DFT results

Ba2SrAlO (P4/mmm) was studied in HISS, where its compression modulus equals 37 GPa.
Within DFT-PBEsol, Pt10GeSi4 (C2/m) is found to have a density of states N(E) averaged over approximately EF ± 0.4 eV of 0.263 states/eV per atom.
Within r2SCAN+rVV10, Sr2CaPd3Sb4 (C222) is found to have a density of states N(E) averaged over approximately EF ± 0.4 eV of 0.402 states/eV per atom.
Neutral V_Cu (site 3 of 3) in Ba2Cu4GeSb3 (P-4m2) (30-atom cell, from the pure elements) was studied in PET-OMat-S (machine-learned potential), where its defect formation enthalpy ΔHf equals 0.51 eV.
Cl_Se (site 4 of 4) in Mg3Pb4S3Se4 (Cm) (1 in 12) was studied in DFT-HSE06, where its substitution energy equals -0.14 eV.
Within DFT-PBEsol, Au_Pd in PtPd2In (P4/mmm) (25% Au) is found to have a density of states N(E) averaged over approximately EF ± 0.4 eV of 0.553 states/eV per atom.
Within HSE06+D3(BJ), a free-standing 2D crystal of Cu2MoBr6 (R-3) (2 layers) (remark: doubtful) is found to have a calculated band gap of 0.36 eV.
Neutral Ti_i in Sc14HfTi (Amm2) (32-atom cell, from the pure elements) was studied in r2SCAN+SOC (remark: doubtful: it includes the strain energy of another functional's geometry), where its defect formation enthalpy ΔHf equals 0.97 eV.
Bi_Sb in Cs2SnSb2 (C2/c) (1 in 12) was studied in MACE-MPA-0 (machine-learned potential), where its substitution energy equals 0.19 eV.
Within HISS, a (001) thin film of Cu2Al (about 11 Å thick, with In for the outermost Al) is found to have a work function φ of 4.27 eV.
Hf4Rh3Zn (I4/mmm) was studied in DFT-r2SCAN, where its formation energy per atom equals -0.70 eV atom⁻¹.
BaAuSn3 (I4mm) was studied in DFT-HSE06, where its density of states N(E) averaged over approximately EF ± 0.2 eV equals 0.215 states/eV per atom.